crystal	system	theory	remark	initial-state ΔBE(O 1s) vs. the O mean in the defect-free film [eV]	initial-state chemical shift of the O 1s XPS binding energy from the same atom's defect-free value [eV]
amorphous In-Ga-Zn-O (In:Ga:Zn = 4:1:1)	O atom (bonded to 3 In; 3.58 Å from the defect) at an O vacancy (charge +2; the missing O was bonded to 4 In; nearest metals In at 2.2 Å, In at 2.4 Å, In at 2.5 Å, In at 2.7 Å and In at 3.6 Å)	r2SCAN	not checked against measurements; a learned potential made the glass; without the cell's charged background, about 0.2 eV higher per unit of positive charge; with the core hole its sign may differ	0.00	0.19
amorphous In-Ga-Zn-O (In:Ga:Zn = 5:1:3)	O atom (bonded to 1 In, 1 Ga and 2 Zn; 3.21 Å from the defect) at an O vacancy holding one H (charge +1; as H on metal; the missing O was bonded to 2 In and 2 Zn; nearest metals Zn at 1.9 Å, Zn at 2.0 Å, In at 2.2 Å, In at 2.4 Å and Ga at 3.3 Å)	r2SCAN	not checked against measurements; a learned potential made the glass; without the cell's charged background, about 0.2 eV higher per unit of positive charge; with the core hole its sign may differ	0.25	0.09
amorphous In-Ga oxide (In:Ga = 1:1)	O atom (bonded to 2 In and 1 Ga; 3.10 Å from the defect) at an O vacancy (charge +2; the missing O was bonded to 3 Ga; nearest metals Ga at 2.0 Å, Ga at 2.2 Å, Ga at 2.3 Å, Ga at 3.2 Å and In at 3.5 Å)	r2SCAN	not checked against measurements; a learned potential made the glass; without the cell's charged background, about 0.2 eV higher per unit of positive charge; with the core hole its sign may differ	-0.15	-0.09
Ga-Zn-O in the amorphous phase (Ga:Zn at. ratio 5:1)	O atom (bonded to 2 Ga and 1 Zn; 2.55 Å from the defect) at an O vacancy (charge 0; the missing O was bonded to 2 Ga and 1 Zn; nearest metals Ga at 1.2 Å, Ga at 1.6 Å, Zn at 2.5 Å, Ga at 3.1 Å and Ga at 3.3 Å)	r2SCAN	not checked against measurements; a learned potential made the glass; with the core hole its sign may differ	-0.10	0.14
In-Zn-O in the amorphous phase (In:Zn at. ratio 5:1)	O atom (bonded to 3 In; 2.31 Å from the defect) at an O vacancy (charge +2; the missing O was bonded to 3 In; nearest metals In at 2.3 Å, In at 2.4 Å, In at 2.4 Å, In at 3.2 Å and In at 3.5 Å)	r2SCAN	not checked against measurements; a learned potential made the glass; without the cell's charged background, about 0.2 eV higher per unit of positive charge; with the core hole its sign may differ	0.20	0.44
In-Zn-O in the amorphous phase (In:Zn at. ratio 2:1)	O atom (bonded to 2 In and 2 Zn; 3.85 Å from the defect) at interstitial H (charge +1; as a hydroxyl; nearest metals Zn at 2.4 Å, In at 2.6 Å, In at 2.7 Å, In at 2.7 Å and Zn at 3.0 Å)	r2SCAN	not checked against measurements; a learned potential made the glass; includes a lasting rearrangement of the glass; without the cell's charged background, about 0.2 eV higher per unit of positive charge; with the core hole its sign may differ	-0.26	0.02
amorphous In-Ga-Zn-O (In:Ga:Zn = 1:2:1)	O atom (bonded to 2 Ga and 1 Zn; 3.34 Å from the defect) at interstitial H (charge -1; as H on metal; nearest metals In at 1.7 Å, Ga at 2.5 Å, Ga at 3.1 Å, Ga at 3.1 Å and In at 3.2 Å)	r2SCAN	not checked against measurements; a learned potential made the glass; usually not the lowest form at this charge; without the cell's charged background, about 0.2 eV higher per unit of positive charge; with the core hole its sign may differ	0.20	0.06
Ga-Zn-O in the amorphous phase (Ga:Zn at. ratio 2:1)	O atom (bonded to 2 Ga and 1 Zn; 3.75 Å from the defect) at interstitial H (charge +1; as a hydroxyl; nearest metals Ga at 2.4 Å, Zn at 2.5 Å, Ga at 2.6 Å, Ga at 3.0 Å and Ga at 3.1 Å)	r2SCAN	not checked against measurements; a learned potential made the glass; without the cell's charged background, about 0.2 eV higher per unit of positive charge; with the core hole its sign may differ	0.04	-0.18
In-Zn-O in the amorphous phase (In:Zn at. ratio 1:5)	O atom (bonded to 1 In and 3 Zn; 2.94 Å from the defect) at an O vacancy (charge +2; the missing O was bonded to 1 In and 3 Zn; nearest metals Zn at 1.7 Å, Zn at 1.9 Å, Zn at 2.5 Å, In at 2.7 Å and Zn at 3.3 Å)	r2SCAN	not checked against measurements; a learned potential made the glass; includes a lasting rearrangement of the glass; without the cell's charged background, about 0.2 eV higher per unit of positive charge; with the core hole its sign may differ	0.03	0.08
amorphous In-Ga-Zn oxide (In:Ga:Zn = 3:2:1)	O atom (bonded to 2 In and 1 Ga; 2.86 Å from the defect) at an O vacancy holding one H (charge -1; as H on metal; the missing O was bonded to 3 In; nearest metals In at 1.9 Å, In at 2.0 Å, In at 2.4 Å, In at 3.0 Å and Ga at 3.5 Å)	r2SCAN	not checked against measurements; a learned potential made the glass; metals trap two of the electrons, and in HSE06 such forms are almost never as stable as charge +1; without the cell's charged background, about 0.2 eV higher per unit of positive charge; with the core hole its sign may differ	-0.34	-0.17
amorphous In-Ga-Zn-O (In:Ga:Zn = 2:1:1)	O atom (bonded to 3 In and 1 Ga; 3.13 Å from the defect) at an O vacancy holding one H (charge +1; as H on metal; the missing O was bonded to 3 In; nearest metals In at 1.9 Å, In at 2.1 Å, In at 2.3 Å, In at 3.1 Å and Ga at 3.3 Å)	r2SCAN	not checked against measurements; a learned potential made the glass; without the cell's charged background, about 0.2 eV higher per unit of positive charge; with the core hole its sign may differ	0.76	0.16
amorphous In-Ga-Zn oxide (In:Ga:Zn = 2:3:1)	O atom (bonded to 2 In and 1 Ga; 3.25 Å from the defect) at an O vacancy holding one H (charge +1; as H on metal; the missing O was bonded to 1 In, 1 Ga and 1 Zn; nearest metals In at 1.7 Å, Zn at 2.1 Å, Ga at 2.4 Å, In at 3.2 Å and In at 3.4 Å)	r2SCAN	not checked against measurements; a learned potential made the glass; includes a lasting rearrangement of the glass; without the cell's charged background, about 0.2 eV higher per unit of positive charge; with the core hole its sign may differ	-0.21	-0.24
amorphous In-Ga oxide (In:Ga = 1:2)	O atom (bonded to 3 Ga; 2.71 Å from the defect) at interstitial H (charge -1; as H on metal; nearest metals Ga at 1.6 Å, In at 2.5 Å, Ga at 2.7 Å, Ga at 2.8 Å and In at 3.5 Å)	r2SCAN	not checked against measurements; a learned potential made the glass; usually not the lowest form at this charge; includes a lasting rearrangement of the glass; without the cell's charged background, about 0.2 eV higher per unit of positive charge; with the core hole its sign may differ	-0.47	-0.07
amorphous In-Ga-Zn oxide (In:Ga:Zn = 1:4:1)	O atom (bonded to 1 In and 3 Ga; 2.36 Å from the defect) at an O vacancy (charge 0; the missing O was bonded to 1 In, 1 Ga and 2 Zn; nearest metals Zn at 1.7 Å, In at 1.7 Å, Zn at 1.8 Å, Ga at 2.4 Å and Ga at 3.6 Å)	r2SCAN	not checked against measurements; a learned potential made the glass; with the core hole its sign may differ	0.04	0.12
amorphous In-Ga oxide (In:Ga = 2:1)	O atom (bonded to 2 In and 1 Ga; 3.89 Å from the defect) at an O vacancy holding one H (charge -1; as H on metal; the missing O was bonded to 2 In and 1 Ga; nearest metals Ga at 1.5 Å, In at 2.0 Å, In at 2.6 Å, In at 3.2 Å and Ga at 3.2 Å)	r2SCAN	not checked against measurements; a learned potential made the glass; it may ionize in a larger cell; metals trap two of the electrons, and in HSE06 such forms are almost never as stable as charge +1; without the cell's charged background, about 0.2 eV higher per unit of positive charge; with the core hole its sign may differ	-0.50	0.04
amorphous In-Ga-Zn-O (In:Ga:Zn = 5:1:6)	O atom (bonded to 1 Ga and 3 Zn; 3.57 Å from the defect) at an O vacancy with one H 2.7 Å away (charge -1; as H on metal; the missing O was bonded to 1 In and 3 Zn; the metals nearest to the vacant site are Zn at 1.6 Å, Zn at 1.8 Å, In at 2.0 Å, Zn at 2.2 Å and Zn at 3.1 Å)	r2SCAN	not checked against measurements; a learned potential made the glass; it may ionize in a larger cell; metals trap two of the electrons, and in HSE06 such forms are almost never as stable as charge +1; without the cell's charged background, about 0.2 eV higher per unit of positive charge; with the core hole its sign may differ	0.43	-0.36
Ga-Zn-O in the amorphous phase (Ga:Zn at. ratio 1:1)	O atom (bonded to 2 Ga and 1 Zn; 3.09 Å from the defect) at an O vacancy (charge 0; the missing O was bonded to 3 Ga; nearest metals Ga at 1.5 Å, Ga at 1.9 Å, Ga at 2.1 Å, Zn at 3.2 Å and Zn at 3.6 Å)	r2SCAN	not checked against measurements; a learned potential made the glass; includes a lasting rearrangement of the glass; with the core hole its sign may differ	-0.44	-0.22
Ga-Zn-O in the amorphous phase (Ga:Zn at. ratio 1:2)	O atom (bonded to 4 Zn; 3.17 Å from the defect) at an O vacancy (charge +2; the missing O was bonded to 2 Ga and 1 Zn; nearest metals Zn at 2.8 Å, Ga at 2.9 Å, Ga at 3.0 Å, Zn at 3.0 Å and Ga at 3.3 Å)	r2SCAN	not checked against measurements; a learned potential made the glass; includes a lasting rearrangement of the glass; without the cell's charged background, about 0.2 eV higher per unit of positive charge; with the core hole its sign may differ	-0.17	0.54
amorphous In-Ga-Zn-O (In:Ga:Zn = 3:1:2)	O atom (bonded to 3 In and 1 Zn; 3.96 Å from the defect) at interstitial H (charge +1; as a hydroxyl; nearest metals Zn at 2.4 Å, In at 2.5 Å, Zn at 2.7 Å, In at 2.8 Å and Ga at 2.8 Å)	r2SCAN	not checked against measurements; a learned potential made the glass; without the cell's charged background, about 0.2 eV higher per unit of positive charge; with the core hole its sign may differ	-0.15	0.01
In2O3 (amorphous)	O atom (bonded to 4 In; 3.12 Å from the defect) at an O vacancy holding two H (charge +2; as one H on metal and a hydroxyl; the missing O was bonded to 4 In; nearest metals In at 2.0 Å, In at 2.3 Å, In at 2.4 Å, In at 2.9 Å and In at 4.0 Å)	r2SCAN	not checked against measurements; a learned potential made the glass; without the cell's charged background, about 0.2 eV higher per unit of positive charge; with the core hole its sign may differ	0.26	0.07
amorphous In-Ga-Zn-O (In:Ga:Zn = 3:1:1)	O atom (neighbours Ga at 1.90 Å (which has 4 O), In at 2.15 Å (5 O), In at 2.32 Å (6 O), In at 2.32 Å (6 O); 2.04 Å from the defect) at an O vacancy (charge +2; the missing O was bonded to 2 In and 1 Ga; nearest metals Ga at 1.8 Å, In at 2.0 Å, In at 2.5 Å, In at 3.4 Å and Zn at 3.5 Å)	r2SCAN	not checked against measurements; a learned potential made the glass; includes a lasting rearrangement of the glass; without the cell's charged background, about 0.2 eV higher per unit of positive charge; with the core hole its sign may differ	0.77	0.95
amorphous In-Ga-Zn oxide (In:Ga:Zn = 1:1:2)	O atom (bonded to 1 In, 1 Ga and 2 Zn; 2.68 Å from the defect) at an O vacancy (charge +2; the missing O was bonded to 1 In, 1 Ga and 1 Zn; nearest metals In at 2.2 Å, Ga at 2.3 Å, Zn at 2.4 Å, Zn at 3.2 Å and Zn at 3.3 Å)	r2SCAN	not checked against measurements; a learned potential made the glass; without the cell's charged background, about 0.2 eV higher per unit of positive charge; with the core hole its sign may differ	0.90	0.66
amorphous In-Zn oxide (In:Zn = 1:1)	O atom (bonded to 3 In and 1 Zn; 3.05 Å from the defect) at an O vacancy holding one H (charge +1; as H on metal; the missing O was bonded to 2 In and 2 Zn; nearest metals Zn at 1.9 Å, In at 2.1 Å, Zn at 2.6 Å, In at 3.0 Å and In at 3.6 Å)	r2SCAN	not checked against measurements; a learned potential made the glass; without the cell's charged background, about 0.2 eV higher per unit of positive charge; with the core hole its sign may differ	0.19	-0.15
In-Ga-O in the amorphous phase (In:Ga at. ratio 3:1)	O atom (bonded to 4 In; to 3 In without the defect; 3.65 Å from the defect) at an O vacancy with one H 3.2 Å away (charge -1; as H on metal; the missing O was bonded to 4 In; the metals nearest to the vacant site are In at 1.8 Å, In at 1.8 Å, In at 2.4 Å, In at 3.8 Å and In at 3.8 Å)	r2SCAN	not checked against measurements; a learned potential made the glass; metals trap two of the electrons, and in HSE06 such forms are almost never as stable as charge +1; without the cell's charged background, about 0.2 eV higher per unit of positive charge; with the core hole its sign may differ	0.07	0.19
Ga2O3 (amorphous)	O atom (bonded to 4 Ga; 2.84 Å from the defect) at interstitial H (charge +1; as a hydroxyl; nearest metals Ga at 2.5 Å, Ga at 2.5 Å, Ga at 2.7 Å, Ga at 2.9 Å and Ga at 3.1 Å)	r2SCAN	not checked against measurements; a learned potential made the glass; without the cell's charged background, about 0.2 eV higher per unit of positive charge; with the core hole its sign may differ	0.18	0.77
In-Zn-O in the amorphous phase (In:Zn at. ratio 1:3)	O atom (bonded to 4 Zn; 2.83 Å from the defect) at an O vacancy holding two H (charge 0; as two H on metals; the missing O was bonded to 3 In and 1 Zn; nearest metals In at 1.7 Å, Zn at 2.3 Å, In at 2.4 Å, In at 2.7 Å and In at 3.6 Å)	r2SCAN	not checked against measurements; a learned potential made the glass; with the core hole its sign may differ	-0.15	0.10
Ga-Zn-O in the amorphous phase (Ga:Zn at. ratio 1:5)	O atom (bonded to 4 Zn; 3.40 Å from the defect) at an O vacancy holding two H (charge 0; as two H on metals; the missing O was bonded to 1 Ga and 3 Zn; nearest metals Ga at 1.6 Å, Zn at 2.1 Å, Zn at 2.2 Å, Zn at 3.0 Å and Zn at 3.5 Å)	r2SCAN	not checked against measurements; a learned potential made the glass; includes a lasting rearrangement of the glass; with the core hole its sign may differ	-0.74	-0.31
amorphous In-Ga-Zn-O (In:Ga:Zn = 1:3:6)	O atom (bonded to 2 Ga and 1 Zn; 2.62 Å from the defect) at interstitial H (charge -1; as H on metal; nearest metals Zn at 1.6 Å, Zn at 1.7 Å, Zn at 2.8 Å, Zn at 2.8 Å and Ga at 2.9 Å)	r2SCAN	not checked against measurements; a learned potential made the glass; usually not the lowest form at this charge; includes a lasting rearrangement of the glass; without the cell's charged background, about 0.2 eV higher per unit of positive charge; with the core hole its sign may differ	0.14	-0.27
amorphous In-Ga-Zn-O (In:Ga:Zn = 10:1:1)	O atom (neighbours In at 2.03 Å (which has 5 O), In at 2.03 Å (6 O), In at 2.12 Å (5 O); 3.04 Å from the defect) at interstitial H (charge -1; as H on metal; nearest metals In at 1.7 Å, Zn at 2.2 Å, Ga at 3.0 Å, In at 3.1 Å and In at 3.5 Å)	r2SCAN	not checked against measurements; a learned potential made the glass; usually not the lowest form at this charge; includes a lasting rearrangement of the glass; without the cell's charged background, about 0.2 eV higher per unit of positive charge; with the core hole its sign may differ	-0.54	-0.40
InGaZnO4 (amorphous)	O atom (bonded to 2 Ga and 1 Zn; 3.70 Å from the defect) at an O vacancy with one H 2.7 Å away (charge -1; as H on metal; the missing O was bonded to 1 In and 2 Zn; the metals nearest to the vacant site are Zn at 1.2 Å, Zn at 1.8 Å, In at 2.3 Å, Ga at 2.9 Å and Ga at 2.9 Å)	r2SCAN	not checked against measurements; a learned potential made the glass; metals trap two of the electrons, and in HSE06 such forms are almost never as stable as charge +1; without the cell's charged background, about 0.2 eV higher per unit of positive charge; with the core hole its sign may differ	0.06	-0.06
In-Zn-O in the amorphous phase (In:Zn at. ratio 1:2)	O atom (bonded to 2 In and 2 Zn; 3.08 Å from the defect) at interstitial H (charge -1; as H on metal; nearest metals Zn at 1.6 Å, In at 2.2 Å, Zn at 2.4 Å, Zn at 3.1 Å and In at 3.3 Å)	r2SCAN	not checked against measurements; a learned potential made the glass; usually not the lowest form at this charge; without the cell's charged background, about 0.2 eV higher per unit of positive charge; with the core hole its sign may differ	0.12	-0.03
amorphous In-Ga oxide (In:Ga = 1:5)	O atom (bonded to 1 In and 2 Ga; 2.73 Å from the defect) at an O vacancy holding one H (charge -1; as H on metal; the missing O was bonded to 3 Ga; nearest metals Ga at 1.8 Å, Ga at 1.8 Å, Ga at 2.0 Å, Ga at 3.3 Å and Ga at 3.6 Å)	r2SCAN	not checked against measurements; a learned potential made the glass; metals trap two of the electrons, and in HSE06 such forms are almost never as stable as charge +1; without the cell's charged background, about 0.2 eV higher per unit of positive charge; with the core hole its sign may differ	-0.16	0.02